First-principles data

bare anatase TiO2(101), reaction Ti* + H(Me2amd)(g) → Ti(Me2amd)* + H* (on O) (Me2amd = N,N'-dimethylacetamidinate) at a top Ti atom (originally bonded to 5 O), 1.55 nm² cell | rev-vdW-DF2//r2SCAN+rVV10 (remark: not checked against measurements; a state may be metastable) | reaction energy of the ligand uptake step -0.84 eV
HfO2 in P21/c, baddeleyite structure, axes a < b < c, β = 100°, in biaxial tension in (100), equal strains in the plane, free along its normal | RPBE | mean in-plane Cauchy stress at a biaxial strain of 3.2% 8.08 GPa | mean in-plane Cauchy stress at a biaxial strain of 4% -7.61 GPa
gaseous SiH2(NEt2), name: (diethylamido)dihydridosilicon | CCSD(T)//ωB97X-D3(BJ) (remark: not checked against measurements) | vertical IP 6.78 eV | adiabatic ionization potential 6.08 eV | EA (vertical) 0.37 eV | adiabatic electron affinity EA_ad 1.14 eV | anion VDE 1.94 eV
wurtzite gallium nitride in P6$_3$mc, no. 186, Ge$_{Ga}$–V$_{Ga}$ pair, charge 0, spin 1, about C1 symmetry, nucleus: Ga with 4 N at 1.92 to 1.97 Å, 4.76 Å from the atom with the most spin | HSE06 (remark: the isotropic part lacks core polarization) | isotropic hf interaction constant a of ⁶⁹Ga -51.8 MHz | anisotropic part (A∥ − a$_{iso}$)/2 of the ⁶⁹Ga hyperfine interaction 0.52 MHz
2D SnS (monolayer, SnS prototype), strain: +1% biaxial, structure: nonpolar, lattice: as in the polar phase | LDA (remark: not checked against measurements) | energy difference ΔE relative to the polar phase 3.80 meV per 4-atom cell
elementary step MoO$_2$(NH$_2$)Cl* → MoO$_2$(HCl)(NH)* on β-Mo$_2$N(001) with Mo/N termination | r2SCAN+rVV10//rev-vdW-DF2 (remark: this method puts whole depositions too far uphill) | reaction energy with each species adsorbed separately 2.87 eV
HfSiO$_4$ in the amorphous state, reaction Hf-O + H2 → Hf-H + H-O of one molecule with one Hf-O bond, attack at Hf 7-fold coordinated by O, leaving O 2-fold coordinated by Hf with a 122° bond angle, one 1.94 Å bond chosen for low TS and product energies | r2SCAN+rVV10 (remark: not checked against measurements; a learned potential made the glass; other bonds change too; the search is unsure in glasses with a metal) | encounter complex energy relative to the infinitely separated molecule and glass 0.36 eV
the gas-phase dissociative ionization e⁻ + CoClBr → CoCl⁺ + Br + 2 e⁻ | r2SCAN-D4//ωB97X-D3(BJ) (remark: not checked against measurements) | E$_{th}$ (thermochemical, 0 K) 12.49 eV
gas-phase reaction GaH2(OtBu) → GaH2 + OtBu | a collision-limit estimate on PBE0-D3(BJ) (remark: not checked against measurements) | maximum possible log10 k∞ at 200 °C, k∞ in s⁻¹ -23.1 | maximum possible log10 k∞ at 300 °C, k∞ in s⁻¹ -15.9 | maximum possible log10 k∞ at 400 °C, k∞ in s⁻¹ -10.8
electron-induced fragmentation of a free Cr(PF$_3$) molecule into a singly charged chromium cation, neutral PF$_3$ and 2 outgoing electrons | r2SCAN-D4//ωB97X-D3(BJ) (remark: not checked against measurements) | E$_{th}$ (thermochemical, 0 K) 7.57 eV
ordered Hf$_{0.5}$Zr$_{0.5}$O$_2$ in Pc, no. 7, point defect Ti$_{Hf}$, polar orthorhombic phase, Hf and Zr in alternate (001) planes, charge +2, spin 1, about C1 symmetry, nucleus: O with 1 Ti at 1.94 Å, 2 Zr at 2.16 to 2.36 Å and 1 Hf at 2.31 Å, 2.66 Å from the atom with the most spin | HSE06 (remark: a lower, rearranged state exists) | isotropic part of the ¹⁷O hyperfine tensor -2.74 MHz | ¹⁷O anisotropic hfi parameter (A∥ − a)/2 -2.71 MHz | ¹⁷O quadrupole coupling constant 1.33 MHz | electric field gradient asymmetry parameter 0.52 | net spin within the atom's Voronoi cell 0.029 electrons | atomic s spin population ρ$_s$ (PAW sphere) 0.001 electrons
SiGe in F-43m, recoiling Si atom, bonded to 4 Ge, 144-atom cell at 0 K, kicked along [-1 -0.72 0.65], 11° from pointing at a bonded neighbour, on a line that passes 0.5 Å from the Ge atom 2.4 Å ahead, one trajectory after a recoil of 20.6 eV | r2SCAN molecular dynamics | kinetic energy of the primary knock-on atom at 36.88 fs 2.15 eV | kinetic energy of the primary knock-on atom at 56.29 fs 1.74 eV | kinetic energy of the primary knock-on atom at 82.65 fs 1.28 eV | kinetic energy of the primary knock-on atom at 123.21 fs 1.88 eV | kinetic energy of the primary knock-on atom at 186.91 fs 0.30 eV | kinetic energy of the primary knock-on atom at 279.3 fs 0.45 eV
α-PbO$_2$-structured TiO$_2$ with 4 Zr replacing Ti for every 8 formula units, single quasirandom configuration, fully relaxed at zero pressure | r2SCAN+rVV10 (remark: this method missed its lab check; the α-PbO2-type cell is partly reconstructed; these methods wrongly put other TiO2 phases below rutile; the α-PbO2-type cell's phonons weren't tested) | total-energy difference (this phase minus rutile) -113.0 meV per formula unit
gaseous BHI, name: hydridoiodoboron | r2SCAN-D4//ωB97X-D3(BJ) (remark: not checked against measurements) | vertical IP 8.40 eV | EA (vertical) 0.59 eV | adiabatic electron affinity EA_ad 0.91 eV | anion VDE 1.58 eV
amorphous SiO$_2$ surface model (OH coverage = 4.1 nm⁻²), band of the antisymmetric C-H stretch of CH3 bonded to O (4 modes per cell) at the reacting site after the step O-H* + SiPh(OMe)3 → O-SiPh(OMe)2* + MeOH, in-plane cell area of 1.5 nm² | PBEsol (remark: such values missed their lab check in r2SCAN+rVV10; one small patch, and a learned potential made the glass; the product may have lower forms) | intensity-weighted harmonic frequency ΣI_iω_i/ΣI_i 3016 cm⁻¹
bare Ru(0001), bis(cyclopentadienyl)ruthenium adsorbed on a full inhibitor layer of trimethoxy(propyl)silane (bound by Si(nPr)(OMe)3 → SiC6H15O3* + ½ H2; 1.9 per nm²), less one molecule per cell,, 1.57 nm² cell | transition-state theory on rev-vdW-DF2//r2SCAN+rVV10 (remark: not checked against measurements; it binds more strongly between the inhibitors; rates may be too high at low temperature; with estimated vibrations) | activation energy for molecular desorption from the Arrhenius equation at 250 °C 0.79 eV | log10 of the rate coefficient for molecular desorption in s⁻¹ at 150 °C 6.9 | log10 of the rate coefficient for molecular desorption in s⁻¹ at 250 °C 8.7 | log10 of the rate coefficient for molecular desorption in s⁻¹ at 350 °C 9.9